ZnAg3 (space group P63/mmc) was studied in MACE-MPA-0 (machine-learned potential), where its formation energy equals 0.0 eV per atom.
As measured, SiO2 (phase not stated) has a mean surface energy of 0.2577 J/m² (powder, filler surface in air, sum of dispersion and polar components, gravimetric wetting measurement). The (010) surface of SiO2 (space group Pna21) (10.7 Å film) was studied in PW91, where its surface energy equals 2.0 J/m².
Ni2GaSb (space group Pmn21) was studied in PBE, where its density of states within about 0.2 eV of the Fermi level equals 0.312 states/eV per atom.
PtZrHf2S8 (space group P-1, no. 2) was studied in PBE+D3(BJ) (remark: doubtful: the cell and its end members may not have kept one structure), where its energy of mixing from HfPtS4 and HfZrS4 in the C2/m structure equals 32.24 meV/atom.
A (110)-oriented surface of Pb2Na3 (space group C2/m, no. 12) (film thickness 5.1 Å) was studied in PBE, where its computed band gap equals 0.0 eV.
A 2D sheet of CdCl2 (space group R-3m, no. 166) (number of layers: 4) was studied in PBE+D4, where its ionization potential equals 8.0 eV.
Co5FeMn2 (space group C2/m, no. 12) was studied in PET-OMat-S (machine-learned potential), where its transverse speed of sound in a polycrystal equals 2.982 km/s and its elastic Debye temperature equals 439.7 K.
Within PBEsol, Ta-site Ti in VTa2C3 (space group C2/m, no. 12) (1-in-10 replacement) is found to have a density of states within about 0.4 eV of the Fermi level of 0.416 states/eV per atom.
Within BLYP, a (010)-oriented surface of M'-type TaYO4 (film thickness 5.4 Å) is found to have an ionization potential of 7.3 eV.
Within PBE+D3(BJ), a 2D sheet of TiHf4Se10 (space group C2/m, no. 12) (number of layers: 1) (remark: doubtful: the gap is so narrow that the bands may be crossed or inverted) is found to have a computed band gap of 0.1 eV.
N substituting for O (site 4 of 4) in HfZrO4 (space group Pc) (1 in 16) was studied in PBE (remark: doubtful: it includes the strain energy of another functional's geometry), where its substitution energy equals 5.4 eV.
In the lab, Mo2C (Pbcn) shows a formation enthalpy of -52.3 kJ/mol (orthorhombic, 298 K). Within MACE-MPA-0 (machine-learned potential), Mo2C (space group Pbcn) is found to have a formation energy of -0.2 eV per atom.
Mo substituting for Zr (site 1 of 2) in HfZr2TiSi4 (space group Pm) (1 in 8) was studied in MACE-MPA-0 (machine-learned potential), where its substitution energy equals 1.5 eV.
Ga3Al3As4Sb2 (space group Cm, no. 8) was studied in PET-OMat-S+D3(BJ) (machine-learned potential), where its bulk modulus equals 63 GPa.
Within HSE06@PBE, a (110)-oriented surface of thortveitite-type In2Si2O7 (film thickness 5.2 Å) is found to have a computed band gap of 3.9 eV.
Al7Mg (space group P-6m2, no. 187) was studied in MACE-MPA-0 (machine-learned potential), where its shear modulus (Hill average) equals 16.74 GPa, its Young's modulus (Hill average) equals 46.53 GPa, its highest zone-centre vibration of the computed cell equals 287.9 cm⁻¹, its energy of mixing from Mg and Al in the P63/mmc structure equals 11.40 meV/atom, its Poisson's ratio (Hill average) equals 0.390 and its longitudinal speed of sound in a polycrystal equals 6.005 km/s.
Within r2SCAN, a neutral V vacancy (6-fold site) in Ta3V3B4 (space group P2/m) (30-atom cell) is found to have a mean outward shift of the defect site's first shell of neighbours of 0.079 Å and a largest shift of a host atom of 0.106 Å.
Within LDA, a neutral S-on-Se antisite (site 2 of 2) in Sn2S3Se (space group Cm, no. 8) (24-atom supercell, referenced to the pure elements) (remark: doubtful: it includes the strain energy of another functional's geometry) is found to have a formation energy of -0.3 eV.
HfGe3Si4O16 (space group P1, no. 1) was studied in PBE (remark: doubtful: it includes the strain energy of another functional's geometry), where its formation energy equals -2.3 eV per atom.
When ZrO2 (phase not stated) is measured, the electron affinity is 2.4 eV. A (100)-oriented surface of ZrO2 (space group Pca21, no. 29) (film thickness 7.9 Å) was studied in PBE, where its electron affinity equals 3.6 eV.
Within r2SCAN, HfTi2CN2 (space group P3m1, no. 156) is found to have a density of states within about 0.4 eV of the Fermi level of 0.350 states/eV per atom.
A (0001)-oriented film of AlZr3 (thickness t ≈ 10 Å) was studied in PBEsol, where its density of states within about 0.2 eV of the Fermi level equals 1.518 states/eV per atom.
The (100) surface of In3Cu5O4 (space group P2) (9.0 Å film) was studied in PW91 (remark: doubtful: it includes the strain energy of another functional's geometry), where its surface energy equals 0.3 J/m².
Within PBE, Zr-site Sc in NbZrSi2 (space group Pmc21, no. 26) (25% Sc substitution) is found to have a lattice constant a of 3.755 Å, a lattice constant b of 5.187 Å, a lattice constant c of 6.788 Å, a mean distance from the doped site to its 7 nearest neighbours of 2.719 Å and a change in volume per atom of -0.239 %.